Simulation summary

Calculations on Ti4AlN3 MAX phase (+2% biaxial strain in the (0001) plane, other dimensions held) with DFT (PBEsol) yield a total energy per atom referenced to zero strain of 13.99 meV/atom and a mean in-plane stress σ_∥ (positive = tensile) of 9.861 GPa.

With DFT (PBE), we obtain for tetragonal potassium hexachlorostannate (+3.6% biaxial strain in the (001) plane, other dimensions held) a total energy per atom referenced to zero strain of 3.825 meV/atom and a mean in-plane stress σ_∥ (positive = tensile) of 0.485 GPa.